compound	system	functional	remark	result
F at the (10-11)[1-210] symmetric tilt grain boundary in hcp Ru	substituting for Ru, 7.6 solute atoms per nm²	LAK + Landauer transport	the same calculation in r2SCAN missed its lab check on pure metals' clean boundaries; the solute changed the boundary's structure	solute-induced increase in specific grain boundary resistance 0.461 fΩ m²; specific resistance 0.748 fΩ m²; electron reflection coefficient R (mean) 54.9 %; Landauer conductance divided by cross-sectional area 0.7338 ×10¹⁵ S/m²
Ru on the Ti sublattice at the (011) twin in C54 TiSi2	0.88 solute atoms per nm², with a the shortest axis and c the longest	PBEsol + Landauer transport	the same calculation in r2SCAN missed its lab check on pure metals' clean boundaries; the solute hardly binds there; the solute's site lies off the boundary plane; may not be converged	solute-induced increase in specific grain boundary resistance 0.388 fΩ m²; specific resistance 1.17 fΩ m²; electron reflection coefficient R (mean) 41.7 %; Landauer conductance divided by cross-sectional area 0.3564 ×10¹⁵ S/m²
Cl-decorated Σ7(321)/[-111] STGB in fcc-Ir	on Ir sites, solute coverage 3.62 atoms/nm²	r2SCAN + Landauer transport	this method missed its lab check on pure metals' clean boundaries; the solute changed the boundary's structure; may not be converged	solute-induced increase in specific grain boundary resistance -0.002 fΩ m²; specific resistance 0.753 fΩ m²; electron reflection coefficient R (mean) 60.2 %; Landauer conductance divided by cross-sectional area 0.7986 ×10¹⁵ S/m²
W on the Ru site at the Σ3 (112)[1-10] symmetric tilt grain boundary of CsCl-type RuAl	solute coverage 1.15 atoms/nm²	r2SCAN + Landauer transport	this method missed its lab check on pure metals' clean boundaries; may not be converged	solute-induced increase in specific grain boundary resistance 0.175 fΩ m²; specific resistance 0.830 fΩ m²; electron reflection coefficient R (mean) 53.0 %; Landauer conductance divided by cross-sectional area 0.6390 ×10¹⁵ S/m²
H-decorated Σ3(112)/[1-10] STGB in fcc-Rh	interstitial dopant, areal concentration 5.65×10¹⁸ m⁻²	LAK + Landauer transport	the same calculation in r2SCAN missed its lab check on pure metals' clean boundaries; may not be converged	solute-induced increase in specific grain boundary resistance -0.002 fΩ m²; specific resistance 0.346 fΩ m²; electron reflection coefficient R (mean) 44.6 %; Landauer conductance divided by cross-sectional area 1.292 ×10¹⁵ S/m²
Cl_Ni at the Σ7 (321)[-111] STGB in CsCl-type NiAl	solute coverage 1.09 atoms/nm²	PBEsol + Landauer transport	the same calculation in r2SCAN missed its lab check on pure metals' clean boundaries; may not be converged	solute-induced increase in specific grain boundary resistance 0.031 fΩ m²; specific resistance 0.740 fΩ m²; electron reflection coefficient R (mean) 43.7 %; Landauer conductance divided by cross-sectional area 0.5904 ×10¹⁵ S/m²
interstitial C impurity at a Σ17 asymmetric high-angle grain boundary in bcc Mo (61.9°, (1 -5 5)/(-7 -1 1))	site 41 of 64, sorted from most to least stable with an ML potential, 0.71 solute atoms nm⁻²	PBEsol + Landauer transport	the same calculation in r2SCAN missed its lab check on pure metals' clean boundaries; may depend on the cell's size	solute-induced increase in specific grain boundary resistance 0.041 fΩ m²; specific resistance 0.940 fΩ m²; mean reflection coefficient for electrons arriving from the (1 -5 5) grain 52.7 %; mean reflection coefficient for electrons arriving from the (-7 -1 1) grain 55.1 %; Landauer conductance divided by cross-sectional area 0.5734 ×10¹⁵ S/m²
interstitial F at the (101)[010] symmetric tilt grain boundary in θ-CuAl2	1.08 solute atoms per nm²	PBEsol + Landauer transport	the same calculation in r2SCAN missed its lab check on pure metals' clean boundaries; a lower structure of the clean boundary exists; may not be converged	solute-induced increase in specific grain boundary resistance 0.075 fΩ m²; specific resistance 0.712 fΩ m²; electron reflection coefficient R (mean) 41.9 %; Landauer conductance divided by cross-sectional area 0.5879 ×10¹⁵ S/m²
Ag_Mo at the (112)[1-10] STGB in C11b MoSi2	solute coverage 1.22 atoms/nm²	r2SCAN + Landauer transport	this method missed its lab check on pure metals' clean boundaries; may not be converged; sensitive to the cell, as the crystal has few channels	solute-induced increase in specific grain boundary resistance -4 fΩ m²; specific resistance 10.8 fΩ m²; electron reflection coefficient R (mean) 58.4 %; Landauer conductance divided by cross-sectional area 0.05403 ×10¹⁵ S/m²
Al at the Σ3 (112)[1-10] symmetric tilt grain boundary in fcc Cu	substituting for Cu, 1.6 solute atoms per nm²	LAK + Landauer transport	the same calculation in r2SCAN missed its lab check on pure metals' clean boundaries; may not be converged	solute-induced increase in specific grain boundary resistance 0.034 fΩ m²; specific resistance 0.143 fΩ m²; electron reflection coefficient R (mean) 13.8 %; Landauer conductance divided by cross-sectional area 0.9696 ×10¹⁵ S/m²
fluorite CoSi2 Σ11 (113)[1-10] symmetric tilt boundary with Ag replacing Co	solute coverage 1.07 atoms/nm²	LAK + Landauer transport	the same calculation in r2SCAN missed its lab check on pure metals' clean boundaries; may not be converged	solute-induced increase in specific grain boundary resistance 0.34 fΩ m²; specific resistance 2.40 fΩ m²; electron reflection coefficient R (mean) 65.6 %; Landauer conductance divided by cross-sectional area 0.2733 ×10¹⁵ S/m²
interstitial C at the asymmetric 104° grain boundary (2 -3 5)/(-1 0 -1) in MnP-type NiSi	site ranked 76 of 147 from the most stable by a learned potential, 0.79 solute atoms per nm²	PBEsol + Landauer transport	the same calculation in r2SCAN missed its lab check on pure metals' clean boundaries; may depend on the cell's size; may not be converged	solute-induced increase in specific grain boundary resistance 0.18 fΩ m²; specific resistance 2.03 fΩ m²; mean reflection coefficient for electrons arriving from the (2 -3 5) grain 53.4 %; mean reflection coefficient for electrons arriving from the (-1 0 -1) grain 57.0 %; Landauer conductance divided by cross-sectional area 0.2720 ×10¹⁵ S/m²